Simulation summary

At the rev-vdW-DF2 level, a bilayer of GaSe-type Ga2SeTe (Se-Ga-Ga-Te from the bottom) on SnSe2 sliding from AbC AbbA to AbC BccB stacking (sites labeled bottom to top, uppercase for anions and lowercase for cations, strained to the same lattice parameter) (remark: not checked against measurements; rough, as the gap is nearly or fully closed) shows a change in electrostatic potential difference across the slab (vacuum above minus vacuum below) of 36.5 mV and a switchable 2D polarization (half the absolute change in out-of-plane dipole moment per unit area) of 0.162 pC/m.

At the LDA level, a bilayer of α-In2Se3-type Al2Te3 (fourfold side down) sliding from AbBcA BcCaB to AbBcA CaAbC stacking (sites lettered from the bottom, anions in capitals) (remark: not checked against measurements; rough, as the gap is nearly or fully closed) shows a change in electrostatic potential difference across the slab (vacuum above minus vacuum below) of 27.1 mV, a switchable 2D polarization (half the absolute change in out-of-plane dipole moment per unit area) of 0.120 pC/m and a peak interlayer shear stress (out of AbBcA BcCaB stacking) of 381 MPa.